[r²SCAN+U] Lu2V2O7 (01-1) surface in P-1, No. 2, on: cation (remark: with the H2O split): H2O adsorption energy (ΔE_ads) at a cationic metal or metalloid center = -1.43 eV, adsorption energy difference (CO minus H2O) at a metal or metalloid cation site = 0.26 eV
[DFT-r2SCAN] double perovskite Sr2NiWO6 (101) surface in I4/m, No. 87: H2O adsorption energy (ΔE_ads) at a cationic metal or metalloid center = -0.87 eV, NH3 adsorption energy (ΔE_ads) at a cationic metal or metalloid center = -0.73 eV, adsorption energy difference (H2O minus NH3) at a metal or metalloid cation site = -0.15 eV